Simulation summary

We ran MACE-MPA-0 (machine-learned potential) on Li6MnCl8 [Fm-3m] and found that its enthalpy of formation is -1.8 eV atom⁻¹.

We ran DFT (PBEsol) on the (110) ordered Sn0.5Ge0.5Sb surface [I-42d] (11.5 Å slab) and found that its electron work function is 4.2 eV.